crystal; system; functional; remark; out-of-plane internal field E_int in the film (positive if parallel to the polarization) [MV/cm]
short-circuited TaC(111)/ZrO₂(001)/TaC(111) capacitor with a polar Pca2_1 film and C-terminated electrodes; 8 cation layers, rock-salt TaC strained to match the film, abrupt interfaces, single domain, polarization referenced to cubic fluorite; r2SCAN+rVV10; "not checked against measurements; an electrode reconstructed"; 1.9
short-circuited Pt/o-Hf₀.₅Zr₀.₅O₂/Pt heterostructure (polar Pca2_1 phase, all layers (111)-oriented); 6 cation planes thick, ordered alloy, fcc Pt strained to fit the film, abrupt single-domain model, polarization counted from cubic fluorite, with Si in place of all the outermost cations at its top interface, polarized away from the top interface; r2SCAN+rVV10; "not checked against measurements; an electrode reconstructed; rough, as the potential in the film isn't linear; the film became distorted at an interface"; -7.1
short-circuited WN(0001)/Hf₀.₅Zr₀.₅O₂(001)/WN(0001) capacitor with a polar Pca2_1 film and W-terminated electrodes; 8 cation layers thick, ordered alloy, NiAs-type WN strained to match the film, abrupt interfaces, single domain, polarization relative to cubic fluorite; PBEsol on r2SCAN+rVV10 geometries; "not checked against measurements; the electrode is strained by up to 7.2%; sensitive to spin"; 0.8
wurtzite-phase Al₀.₆₇Sc₀.₃₃N(0001) layer between two molybdenum (110) contacts held at the same potential; 8 cation planes thick, ordered alloy with zigzag chains of the rarer cation, at +2% biaxial strain, bcc Mo strained to fit the film, abrupt single-domain model; r2SCAN+rVV10; "not checked against measurements; the electrode is strained by up to 5.7%"; 1.4
short-circuited Ag(001)/KNbO₃(001)/Ag(001) capacitor with a tetragonal P4mm film; 17 cation planes thick, ending in NbO2, fcc Ag strained to fit the film, started as one domain, polarity named as it started; r2SCAN+rVV10; "not checked against measurements; the film split into two opposed domains, so its polarization and field are only means; sensitive to the k-mesh; carriers spilled into the film in r2SCAN+rVV10, so barriers and fields reflect a pinned band edge, not the interface; rough, as the potential in the film isn't linear"; 0.1
shorted metal-ferroelectric-metal structure of Pca2_1 HfO₂(001) with Mo(110) as top and bottom electrodes; 8 cation planes thick, bcc Mo strained to fit the film, abrupt single-domain model, polarization counted from cubic fluorite, with 1/2 O removed and 1/2 N added for each outermost cation at its top interface, polarized away from the top interface; LDA on r2SCAN+rVV10 geometries; not checked against measurements; 1.5
shorted metal-ferroelectric-metal structure of Pca2_1 Hf₀.₅Zr₀.₅O₂(001) with Mo(110) as top and bottom electrodes; 8 cation planes thick, ordered alloy, bcc Mo strained to fit the film, abrupt single-domain model, polarization counted from cubic fluorite, with Mg in place of all the outermost cations and 1 O removed for each outermost cation at its top interface, polarized toward the top interface; r2SCAN+rVV10; "not checked against measurements; the film became distorted at an interface"; 3.6
a shorted capacitor of wurtzite Zn0.67Mg0.33O (0001) between Si-ended CoSi2(111) electrodes; 8 cation planes thick, ordered alloy with zigzag chains of the rarer cation, fluorite-type CoSi2 strained to fit the film, single domain; RPBE on r2SCAN+rVV10 geometries; "not checked against measurements; an electrode reconstructed; an interface reacted; a band edge is near the Fermi level in r2SCAN+rVV10, so carriers may spill into the film"; 2.0
wurtzite-phase AlN(0001) layer between two platinum (111) contacts held at the same potential; 8 cation planes thick, fcc Pt strained to fit the film, single domain, with 1/3 F added for each outermost cation at its top interface, polarized away from the top interface; RPBE on r2SCAN+rVV10 geometries; "not checked against measurements; an interface reacted"; 2.5
shorted metal-ferroelectric-metal structure of Pca2_1 ZrO₂(001) with W(110) as top and bottom electrodes; 8 cation planes thick, bcc W strained to fit the film, abrupt single-domain model, polarization counted from cubic fluorite, with 1/2 O added and 1/2 H added for each outermost cation at its top interface, polarized toward the top interface; LDA on r2SCAN+rVV10 geometries; not checked against measurements; -1.0
short-circuited TiN(111)/Hf₀.₅Zr₀.₅O₂(001)/TiN(111) capacitor with a polar Pca2_1 film and Ti-terminated electrodes; film: 8 cation layers of ordered alloy, electrodes: rock-salt TiN strained to film, model: abrupt and single-domain, P reference: cubic fluorite, top interface: 1/2 O added per outermost cation, P direction: away from top; r2SCAN+rVV10; "not checked against measurements; the film became distorted at an interface"; -2.1
(001)-oriented ferroelectric KNbO₃ film (P4mm) sandwiched between short-circuited TiN(001) electrodes; 16 cation planes thick, ending in NbO2 below and KO above, rock-salt TiN strained to fit the film, started as one domain, polarized toward the top interface, polarity named as it started; LDA on r2SCAN+rVV10 geometries; "not checked against measurements; the electrode is strained by up to 6.0%; the film split into two opposed domains, so its polarization and field are only means; carriers spilled into the film in r2SCAN+rVV10, so barriers and fields reflect a pinned band edge, not the interface; rough, as the potential in the film isn't linear"; -1.0
hexagonal wurtzite Al₀.₆₇Sc₀.₃₃N(0001) slab between the Ti-terminated (111) surfaces of two TiN electrodes shorted together; 8 cation planes thick, ordered alloy with zigzag chains of the rarer cation, rock-salt TiN strained to fit the film, single domain, with 1/3 F added for each outermost cation at its top interface, polarized toward the top interface; TASK on r2SCAN+rVV10 geometries; "not checked against measurements; the electrode is strained by up to 5.6%"; 4.5
slab of hexagonal wurtzite AlN(0001) in contact on both sides with the (0001) surface of short-circuited ruthenium electrodes; film 16 cation planes thick, hcp Ru electrodes strained to fit it, ideal sharp interfaces, uniformly polarized single domain; PBEsol on r2SCAN+rVV10 geometries; "not checked against measurements; sensitive to the k-mesh"; 0.4